Relaxed structures from a DFT study of Co substituting for Si at the coincidence interface of Si-terminated CoSi2(111) with Ti(0001)

They can include metastable forms and reference structures, such as a clean host or a free molecule. Learned potentials proposed many of the starting structures, and made any amorphous part.

A slab (Co36Si69Ti48, net moment 9.2 μB), relaxed in r2SCAN with the first 33 atoms held:
153
Lattice="9.3964 3.255 0 -7.5171 6.51 0 0 0 35.7" pbc="T T F"
Ti -2.58 3.977 13.349
Ti -0.26 5.552 13.349
Ti -2.784 6.773 13.349
Ti 3.94 2.814 13.506
Ti 2.346 4.963 13.506
Ti 5.004 5.27 13.506
Ti 0.183 2.941 13.698
Ti -5.062 4.899 13.698
Ti -0.744 8.462 13.698
Ti 1.878 1.007 14.305
Ti 7.6 4.387 14.305
Ti 1.812 7.653 14.305
Si -1.721 3.299 15.64
Si 1.962 3.299 15.58
Si 5.573 3.314 15.58
Si -3.801 6.369 15.64
Si 3.755 6.434 15.58
Si -0.102 6.635 15.64
Si 0.005 0.009 15.672
Co 3.778 2.088 16.165
Co -1.875 5.434 16.181
Co 1.797 5.467 16.165
Co 5.714 5.493 16.165
Co 0.105 2.149 16.272
Co -5.709 5.362 16.272
Co -0.02 8.791 16.272
Si 3.763 4.349 17.016
Si 1.924 1.046 17.115
Si -3.763 4.343 17.086
Si 0.015 4.344 17.086
Si 7.544 4.408 17.115
Si -1.876 7.615 17.086
Si 1.822 7.593 17.115
Ti -0.834 4.048 5.078
Ti -4.362 5.661 6.273
Ti 2.858 6.679 6.349
Ti 6.863 3.441 6.426
Ti 1.999 2.097 6.509
Ti -3.381 2.984 6.489
Ti 4.037 4.115 6.537
Ti -0.227 6.899 6.519
Co -1.938 4.963 6.789
Ti -2.77 7.898 6.828
Ti 1.985 9.371 6.803
Ti -0.737 2.174 6.974
Ti 0.899 4.513 7.096
Ti 4.551 7.323 8.501
Ti -5.545 6.77 8.581
Ti 5.705 4.547 8.735
Ti 1.699 7.606 8.724
Ti 2.882 5.236 8.803
Ti -2.997 6.062 8.767
Ti -0.899 8.504 8.764
Ti 3.457 2.627 8.874
Ti -1.88 3.509 8.912
Ti 0.78 2.688 9.115
Ti -0.323 5.868 9.081
Ti 8.576 3.737 9.479
Ti -2.625 7.949 10.891
Ti 1.118 4.562 11.017
Ti 5.472 6.494 10.98
Ti 3.857 4.279 11.142
Ti -1.94 5.238 11.153
Ti -4.68 5.946 11.178
Ti 0.117 7.579 11.313
Ti -1.096 2.54 11.44
Ti 6.516 3.705 11.433
Ti 2.732 6.937 11.399
Ti 1.968 1.955 11.545
Ti 1.858 9.746 12.295
Si 3.772 2.168 18.545
Si -1.874 5.433 18.546
Si 1.871 5.433 18.545
Si 5.648 5.446 18.545
Si 0.029 2.181 18.591
Si -5.642 5.413 18.591
Si -0.008 8.708 18.591
Co 3.763 4.349 19.282
Co 1.908 1.089 19.361
Co -3.749 4.348 19.351
Co 0.003 4.353 19.351
Co 7.514 4.372 19.361
Co -1.877 7.599 19.351
Co 1.867 7.585 19.361
Si 0.004 0.008 20.11
Si -1.874 3.276 20.132
Si 1.891 3.267 20.116
Si 5.635 3.267 20.115
Si -3.742 6.511 20.131
Si -0.007 6.512 20.131
Si 3.763 6.51 20.115
Si 3.764 4.35 21.622
Si 1.889 1.094 21.658
Si -3.752 4.347 21.657
Si 0.008 4.351 21.657
Si 7.521 4.353 21.658
Si -1.876 7.605 21.657
Si 1.883 7.601 21.658
Co 0.005 0.008 22.398
Co -1.871 3.264 22.431
Co 1.892 3.266 22.418
Co 5.637 3.268 22.417
Co -3.754 6.516 22.43
Co 0.005 6.52 22.43
Co 3.763 6.512 22.417
Si 0.011 2.175 23.167
Si 3.764 2.178 23.183
Si -5.638 5.43 23.167
Si -1.874 5.433 23.186
Si 1.885 5.431 23.184
Si 5.642 5.433 23.183
Si 0.004 8.692 23.167
Si 0.004 0.007 24.693
Si -1.875 3.268 24.728
Si 1.887 3.271 24.726
Si 5.635 3.261 24.725
Si -3.748 6.516 24.727
Si 0.001 6.512 24.728
Si 3.769 6.51 24.726
Co 0.004 2.177 25.464
Co 3.757 2.171 25.496
Co -5.632 5.431 25.463
Co -1.875 5.432 25.496
Co 1.883 5.44 25.497
Co 5.652 5.428 25.496
Co 0.005 8.684 25.465
Si 1.873 1.085 26.247
Si 7.533 4.336 26.248
Si 1.888 7.612 26.249
Si -3.759 4.343 26.263
Si 0.01 4.342 26.263
Si 3.764 4.344 26.251
Si -1.874 7.606 26.264
Si 0.004 2.192 27.756
Si 3.718 2.152 27.798
Si -5.621 5.423 27.753
Si -1.875 5.431 27.79
Si 5.683 5.403 27.799
Si 1.886 5.48 27.8
Si -0.008 8.678 27.755
Co 1.833 1.061 28.523
Co 3.762 4.344 28.526
Co 7.569 4.314 28.524
Co 1.887 7.657 28.526
Co -3.751 4.333 28.552
Co 0.012 4.355 28.552
Co -1.887 7.603 28.552
Si -1.875 3.266 29.175
Si 1.899 3.273 29.156
Si 5.621 3.266 29.157
Si -3.749 6.511 29.174
Si -0.001 6.512 29.176
Si 3.77 6.491 29.157
